First-principles data

When WO3 (space group P21/c) (+2.4% shear strain between [001] and [010]) is calculated with GGA-PBEsol, the strain energy is 1.026 meV/atom and the shear component of the stress tensor is 0.738 GPa.
We ran OFR2 on Ni5Ta (space group P-62m) (-3% [0001] uniaxial strain) and found that its strain energy is 10.76 meV/atom and its uniaxial stress σ (positive in tension) is -9.530 GPa.
We ran GGA-PBEsol on tetragonal zirconia (+2% [001] uniaxial strain) and found that its strain energy is 3.768 meV/atom and its uniaxial stress σ (positive in tension) is 5.293 GPa.
We ran PET-OMat-S (machine-learned potential) on dicobalt silicide (Co2Si) (space group Fm-3m) ((001) plane strained biaxially by +2%) and found that its strain energy is 8.973 meV/atom and its avg. in-plane stress (+ = tension) is 5.807 GPa.
We ran Stillinger-Weber (force field) on Zn2CdHgS3Se (space group Pm) (-2.4% biaxial strain in the (001) plane) and found that its strain energy is 9.961 meV/atom and its avg. in-plane stress (+ = tension) is -2.904 GPa.
When chalcostibite copper antimony disulfide ((001) plane strained biaxially by -1.5%) is calculated with r²SCAN, the strain energy is 3.223 meV/atom and the avg. in-plane stress (+ = tension) is -1.673 GPa.
We ran GGA-PBEsol on Zn2Si2PAs3 (space group C2) ((001) plane strained biaxially by +2%) and found that its strain energy is 7.512 meV/atom and its avg. in-plane stress (+ = tension) is 2.857 GPa.
When LaLuCu2O2Se2 (space group P4mm) (+1% biaxial strain in the (100) plane) is calculated with r²SCAN, the strain energy is 1.770 meV/atom and the avg. in-plane stress (+ = tension) is 1.651 GPa.
When AlGaS2Se (space group Cm) ((100) plane strained biaxially by +0.5%) is calculated with LDA, the strain energy is 0.335 meV/atom and the avg. in-plane stress (+ = tension) is 0.490 GPa.
When Bi2SrO6 (space group P-31m) ((10-10) plane strained biaxially by +4.5%) is calculated with GGA-PBEsol, the strain energy is 22.30 meV/atom and the avg. in-plane stress (+ = tension) is 4.758 GPa.
We ran PET-OMAD-S (machine-learned potential) on α-boron (under uniaxial strain of +1.5% in the [11-20] direction, other dimensions fixed) and found that its strain energy is 2.233 meV/atom and its uniaxial stress σ (positive in tension) is 6.656 GPa.
We ran PET-MAD-S 1.6 (machine-learned potential) on Al2GaP3 (space group Imm2) ((001) plane strained biaxially by +2%) and found that its strain energy is 6.133 meV/atom and its avg. in-plane stress (+ = tension) is 2.353 GPa.